{"formula": "magnesium orthogermanate (Mg2GeO4)", "sg": "Fd-3m", "xc": "G₀W₀@r2SCAN, before the exciton", "computed G0W0 band gap without excitonic effects [eV]": 6.56}
{"formula": "rutile GeO2", "sg": "P42/mnm", "xc": "G₀W₀@r2SCAN, before the exciton", "computed G0W0 band gap without excitonic effects [eV]": 4.30}
{"formula": "MoYB4", "sg": "Pbam", "xc": "G₀W₀@r2SCAN, before the exciton", "computed G0W0 band gap without excitonic effects [eV]": 0.39}
{"formula": "Mg2C", "sg": "Fm-3m", "xc": "G₀W₀@r2SCAN, before the exciton", "computed G0W0 band gap without excitonic effects [eV]": 1.64}
{"formula": "BiInB2O6", "sg": "C2", "xc": "G₀W₀@r2SCAN, before the exciton", "computed G0W0 band gap without excitonic effects [eV]": 5.94}
{"formula": "wurtz-kesterite SnZnLi2S4", "xc": "G₀W₀@r2SCAN, before the exciton", "computed G0W0 band gap without excitonic effects [eV]": 4.03}
{"formula": "Sc2BaTe4", "sg": "Pnma", "xc": "G₀W₀@r2SCAN, before the exciton", "computed G0W0 band gap without excitonic effects [eV]": 1.45}
{"formula": "Zn3MgS4", "sg": "P-43m", "xc": "G₀W₀@r2SCAN, before the exciton", "computed G0W0 band gap without excitonic effects [eV]": 4.08}
{"formula": "strontium cerium oxide (SrCeO3)", "sg": "R-3", "xc": "G₀W₀@r2SCAN, before the exciton", "computed G0W0 band gap without excitonic effects [eV]": 5.17}
{"formula": "Tm2TiO5", "sg": "Pnma", "xc": "G₀W₀@r2SCAN, before the exciton", "remark": "4f levels left out", "computed G0W0 band gap without excitonic effects [eV]": 5.84}
{"formula": "(C6H13N2)(H2AsO4)·H2O", "sg": "P-1", "xc": "G₀W₀@r2SCAN, before the exciton", "computed G0W0 band gap without excitonic effects [eV]": 7.44}
{"formula": "Na3ErV2O8", "sg": "P21/c", "xc": "G₀W₀@r2SCAN, before the exciton", "remark": "4f levels left out", "computed G0W0 band gap without excitonic effects [eV]": 6.32}